DFT results

When a Zr atom (bonded to 4 O at 2.20 to 2.29 Å and 1 N at 2.27 Å; bonded to the added N; 2.4 Å into the orthorhombic Hf0.5Zr0.5O2 from the electrode's outer plane that the polarization points towards) at interstitial N (1.4 Å outside the electrode's outer plane that the polarization points towards) in a stack of orthorhombic Hf0.5Zr0.5O2 sandwiched between two TiN(111) electrodes is calculated with r²SCAN ΔSCF (remark: atoms' shifts narrowly missed their lab check; one small model of the interface; the stack's own moments are left out; a final state screened by an electron from the metal, up to 1 eV under the poorly screened one; the oxide's binding energies are probably too high), the Fermi-referenced Zr 3d binding energy of the solid minus the vacuum-referenced value for ZrF4 gas is -11.02 eV.